Computed values

LAK with a full core hole on r2SCAN geometries gives an O atom (neighbours Ga at 1.88 Å (which has 4 O), Zn at 1.97 Å (4 O), In at 2.05 Å (5 O); 2.72 Å from the defect) at an O vacancy (charge 0; the missing O was bonded to 1 In and 2 Ga; nearest metals Ga at 1.5 Å, In at 1.9 Å, Ga at 2.2 Å, Ga at 3.4 Å and Ga at 3.5 Å) in amorphous In-Ga-Zn oxide (In:Ga:Zn = 3:2:1) (1 eV broadening, energy scale calibrated to ZnO's measured peak) (remark: such values missed their lab check; a learned potential made the glass) an O K-edge absorption onset at a cross section of 0.25 Mb of 531.42 eV, a normalized first moment of the O K-edge XAS spectrum over 528–548 eV of 538.62 eV and an energy of the absorption maximum in the single-peaked O K-edge spectrum of 533.8 eV.
r2SCAN with half a core hole predicts that an O atom (neighbours Ga at 1.83 Å (which has 4 O), Zn at 1.88 Å (4 O), Zn at 1.90 Å (5 O)) in low-density amorphous InGaZnO₄ (5.53 g/cm³) (non-defective cell, melt-quench realization 4, spectrum broadened by 1 eV, photon energies calibrated using the experimental ZnO peak) (remark: such values missed their lab check; a learned potential made the glass) has an O K-edge absorption onset at a cross section of 0.25 Mb of 532.23 eV, a normalized first moment of the O K-edge XAS spectrum over 528–548 eV of 539.27 eV, an O K-edge XAS peak position (1st of 3 peaks) of 536.5 eV, an O K-edge XAS peak position (peak 2 of 3) of 543.3 eV and an energy position of peak 3 of 3 in the O K-edge absorption spectrum of 545.8 eV.
r2SCAN with a full core hole gives an O atom (neighbours Zn at 1.98 Å (which has 4 O), In at 2.11 Å (6 O), In at 2.18 Å (6 O), In at 2.19 Å (5 O); 2.28 Å from the defect) at an O vacancy (charge +2; the missing O was bonded to 3 In and 1 Zn; nearest metals In at 2.2 Å, In at 2.4 Å, In at 2.4 Å, Zn at 2.9 Å and Ga at 3.5 Å) in amorphous In-Ga-Zn oxide (In:Ga:Zn = 2:1:1) (1 eV broadening, energy scale calibrated to ZnO's measured peak) (remark: such values missed their lab check; a learned potential made the glass; includes a lasting rearrangement of the glass) an O K-edge absorption onset at a cross section of 0.25 Mb of 532.00 eV, a normalized first moment of the O K-edge XAS spectrum over 528–548 eV of 538.31 eV, an O K-edge XAS peak position (1st of 2 peaks) of 533.8 eV and an O K-edge XAS peak position (peak 2 of 2) of 539.0 eV.
r2SCAN with half a core hole gives an O atom (neighbours In at 2.16 Å (which has 5 O), In at 2.21 Å (6 O), In at 2.27 Å (6 O), In at 2.29 Å (6 O)) in amorphous oxide of In and Zn in the atomic ratio 5:1 (non-defective cell, melt-quench realization 4, spectrum broadened by 1 eV, photon energies calibrated using the experimental ZnO peak) (remark: such values missed their lab check; a learned potential made the glass) an O K-edge absorption onset at a cross section of 0.25 Mb of 531.33 eV, a normalized first moment of the O K-edge XAS spectrum over 528–548 eV of 538.04 eV, an O K-edge XAS peak position (1st of 2 peaks) of 533.8 eV and an O K-edge XAS peak position (peak 2 of 2) of 537.9 eV.
LAK with a full core hole on r2SCAN geometries gives an O atom (neighbours In at 2.02 Å (which has 5 O), In at 2.04 Å (5 O), In at 2.14 Å (6 O)) in amorphous oxide of In and Ga in the atomic ratio 2:1 (non-defective cell, melt-quench realization 6, spectrum broadened by 1 eV, photon energies calibrated using the experimental ZnO peak) (remark: such values missed their lab check; a learned potential made the glass) an O K-edge absorption onset at a cross section of 0.25 Mb of 531.28 eV, a normalized first moment of the O K-edge XAS spectrum over 528–548 eV of 538.26 eV, an O K-edge XAS peak position (1st of 4 peaks) of 533.0 eV, an O K-edge XAS peak position (peak 2 of 4) of 536.6 eV, an energy position of peak 3 of 4 in the O K-edge absorption spectrum of 538.7 eV and an O K-edge NEXAFS peak position (4th of 4) of 546.5 eV.
r2SCAN with a full core hole gives a random O atom in amorphous mixed oxide of indium, gallium and zinc in the atomic proportions 2:1:3 (defect-free) (remark: such values missed their lab check; a learned potential made the glass) a 56-site average of the O K-shell photoabsorption threshold Eth (0.25 Mb crossing, 1 eV smearing, calibrated to the experimental ZnO peak position) of 532.03 eV, a minimum O K-edge absorption onset over 56 sites (cross-section threshold 0.25 Mb, 1 eV broadening, calibrated to the measured ZnO peak) of 531.12 eV, a maximum O K-edge absorption onset over 56 sites (cross-section threshold 0.25 Mb, 1 eV broadening, calibrated to the measured ZnO peak) of 532.78 eV, a spread (1 s.d.) of the X-ray absorption onset at the oxygen K edge among 56 sites of 0.44 eV, an O K-edge absorption onset averaged over the 3 sites bonded to 1 Ga and 2 Zn (0.25 Mb threshold, 1 eV broadening, calibrated to the measured ZnO peak) of 532.18 eV and an O K-edge absorption onset averaged over the 3 sites bonded to 1 Ga and 3 Zn (0.25 Mb threshold, 1 eV broadening, calibrated to the measured ZnO peak) of 532.46 eV.
LAK with a full core hole on r2SCAN geometries predicts that an O atom (neighbours Zn at 2.00 Å (which has 4 O), Ga at 2.05 Å (5 O), In at 2.15 Å (6 O), In at 2.32 Å (6 O)) in amorphous mixed oxide of indium, gallium and zinc in the atomic proportions 2:3:1 (non-defective cell, melt-quench realization 2, spectrum broadened by 1 eV, photon energies calibrated using the experimental ZnO peak) (remark: such values missed their lab check; a learned potential made the glass) has an O K-edge absorption onset at a cross section of 0.25 Mb of 532.24 eV, a normalized first moment of the O K-edge XAS spectrum over 528–548 eV of 538.16 eV, an O K-edge XAS peak position (1st of 3 peaks) of 534.3 eV, an O K-edge XAS peak position (peak 2 of 3) of 539.6 eV and an energy position of peak 3 of 3 in the O K-edge absorption spectrum of 547.0 eV.
r2SCAN with half a core hole gives an O atom (neighbours Ga at 1.87 Å (which has 4 O), Ga at 1.89 Å (4 O), In at 2.11 Å (5 O); 2.23 Å from the defect) at an O vacancy (charge 0; the missing O was bonded to 3 Ga; nearest metals Ga at 1.5 Å, Ga at 1.6 Å, Ga at 2.3 Å, In at 3.1 Å and Ga at 3.4 Å) in amorphous oxide of In and Ga in the atomic ratio 1:5 (1 eV broadening applied, energy calibrant: measured ZnO peak) (remark: such values missed their lab check; a learned potential made the glass) an O K-edge absorption onset at a cross section of 0.25 Mb of 532.11 eV, a normalized first moment of the O K-edge XAS spectrum over 528–548 eV of 539.10 eV, an O K-edge XAS peak position (1st of 3 peaks) of 533.2 eV, an O K-edge XAS peak position (peak 2 of 3) of 536.5 eV and an energy position of peak 3 of 3 in the O K-edge absorption spectrum of 542.8 eV.
LAK with a full core hole on r2SCAN geometries predicts that an O atom (neighbours Zn at 1.94 Å (which has 4 O), Zn at 1.95 Å (4 O), In at 2.08 Å (5 O)) in amorphous In-Zn oxide (In:Zn = 2:1) (defect-free, quenched sample 7, 1 eV broadening, energy scale calibrated to ZnO's measured peak) (remark: such values missed their lab check; a learned potential made the glass) has an O K-edge absorption onset at a cross section of 0.25 Mb of 531.23 eV, a normalized first moment of the O K-edge XAS spectrum over 528–548 eV of 538.41 eV, an O K-edge XAS peak position (1st of 4 peaks) of 533.4 eV, an O K-edge XAS peak position (peak 2 of 4) of 536.2 eV, an energy position of peak 3 of 4 in the O K-edge absorption spectrum of 538.4 eV and an O K-edge NEXAFS peak position (4th of 4) of 547.1 eV.
r2SCAN with a full core hole gives an O atom (neighbours Ga at 1.89 Å (which has 5 O), Zn at 2.00 Å (4 O), In at 2.09 Å (6 O)) in amorphous In-Ga-Zn oxide (In:Ga:Zn = 3:1:1) (defect-free, quenched sample 6, 1 eV broadening, energy scale calibrated to ZnO's measured peak) (remark: such values missed their lab check; a learned potential made the glass) an O K-edge absorption onset at a cross section of 0.25 Mb of 531.69 eV, a normalized first moment of the O K-edge XAS spectrum over 528–548 eV of 538.35 eV, an O K-edge XAS peak position (1st of 3 peaks) of 533.8 eV, an O K-edge XAS peak position (peak 2 of 3) of 536.9 eV and an energy position of peak 3 of 3 in the O K-edge absorption spectrum of 543.7 eV.
r2SCAN with half a core hole predicts that an O atom (neighbours Zn at 1.94 Å (which has 3 O), Ga at 1.95 Å (4 O), Zn at 2.02 Å (4 O), Zn at 2.14 Å (5 O); 3.47 Å from the defect) at an O vacancy (charge +2; the missing O was bonded to 1 Ga and 3 Zn; nearest metals Zn at 2.3 Å, Zn at 2.4 Å, Zn at 2.7 Å, Ga at 3.0 Å and Ga at 3.5 Å) in amorphous oxide of Ga and Zn in the atomic ratio 1:2 (1 eV broadening applied, energy calibrant: measured ZnO peak) (remark: such values missed their lab check; a learned potential made the glass) has an O K-edge absorption onset at a cross section of 0.25 Mb of 532.09 eV, a normalized first moment of the O K-edge XAS spectrum over 528–548 eV of 538.85 eV, an O K-edge XAS peak position (1st of 4 peaks) of 533.9 eV, an O K-edge XAS peak position (peak 2 of 4) of 536.1 eV, an energy position of peak 3 of 4 in the O K-edge absorption spectrum of 537.9 eV and an O K-edge NEXAFS peak position (4th of 4) of 545.6 eV.
LAK with a full core hole on r2SCAN geometries predicts that an O atom (neighbours Zn at 1.87 Å (which has 4 O), Zn at 1.91 Å (4 O), Zn at 1.93 Å (4 O)) in amorphous Ga-Zn oxide (Ga:Zn = 1:5) (defect-free, quenched sample 2, 1 eV broadening, energy scale calibrated to ZnO's measured peak) (remark: such values missed their lab check; a learned potential made the glass) has an O K-edge absorption onset at a cross section of 0.25 Mb of 531.50 eV, a normalized first moment of the O K-edge XAS spectrum over 528–548 eV of 538.43 eV, an O K-edge XAS peak position (1st of 3 peaks) of 533.1 eV, an O K-edge XAS peak position (peak 2 of 3) of 536.3 eV and an energy position of peak 3 of 3 in the O K-edge absorption spectrum of 544.7 eV.
r2SCAN with half a core hole gives an O atom (of a hydroxyl; neighbours Ga at 1.91 Å (which has 4 O), Ga at 1.94 Å (5 O); H at 0.997 Å; 1.0 Å from the defect) at interstitial H (charge +1; as a hydroxyl; nearest metals Ga at 2.4 Å, Ga at 2.5 Å, Ga at 2.5 Å, Zn at 2.6 Å and In at 3.1 Å) in amorphous In-Ga-Zn oxide (In:Ga:Zn = 1:3:2) (1 eV broadening, energy scale calibrated to ZnO's measured peak) (remark: such values missed their lab check; a learned potential made the glass) an O K-edge absorption onset at a cross section of 0.25 Mb of 534.30 eV, a normalized first moment of the O K-edge XAS spectrum over 528–548 eV of 540.64 eV, an O K-edge XAS peak position (1st of 2 peaks) of 536.4 eV and an O K-edge XAS peak position (peak 2 of 2) of 540.8 eV.
r2SCAN with half a core hole gives an O atom (neighbours Ga at 1.86 Å (which has 4 O), Ga at 1.93 Å (4 O), Ga at 2.00 Å (5 O)) in amorphous In-Ga oxide (In:Ga = 1:2) (defect-free, quenched sample 6, 1 eV broadening, energy scale calibrated to ZnO's measured peak) (remark: such values missed their lab check; a learned potential made the glass) an O K-edge absorption onset at a cross section of 0.25 Mb of 533.00 eV, a normalized first moment of the O K-edge XAS spectrum over 528–548 eV of 539.18 eV, an O K-edge XAS peak position (1st of 3 peaks) of 535.4 eV, an O K-edge XAS peak position (peak 2 of 3) of 538.6 eV and an energy position of peak 3 of 3 in the O K-edge absorption spectrum of 546.6 eV.
r2SCAN with a full core hole predicts that an O atom (neighbours Ga at 1.86 Å (which has 4 O), Ga at 1.97 Å (5 O), In at 2.06 Å (5 O)) in amorphous mixed oxide of indium, gallium and zinc in the atomic proportions 1:4:1 (non-defective cell, melt-quench realization 3, spectrum broadened by 1 eV, photon energies calibrated using the experimental ZnO peak) (remark: such values missed their lab check; a learned potential made the glass) has an O K-edge absorption onset at a cross section of 0.25 Mb of 532.26 eV, a normalized first moment of the O K-edge XAS spectrum over 528–548 eV of 538.81 eV and an energy of the absorption maximum in the single-peaked O K-edge spectrum of 536.1 eV.
LAK with a full core hole on r2SCAN geometries gives an O atom (neighbours Zn at 1.97 Å (which has 4 O), Zn at 2.01 Å (4 O), In at 2.11 Å (5 O), In at 2.22 Å (5 O)) in amorphous oxide of In and Zn in the atomic ratio 1:5 (non-defective cell, melt-quench realization 3, spectrum broadened by 1 eV, photon energies calibrated using the experimental ZnO peak) (remark: such values missed their lab check; a learned potential made the glass) an O K-edge absorption onset at a cross section of 0.25 Mb of 531.56 eV, a normalized first moment of the O K-edge XAS spectrum over 528–548 eV of 538.61 eV, an O K-edge XAS peak position (1st of 3 peaks) of 535.5 eV, an O K-edge XAS peak position (peak 2 of 3) of 537.3 eV and an energy position of peak 3 of 3 in the O K-edge absorption spectrum of 544.4 eV.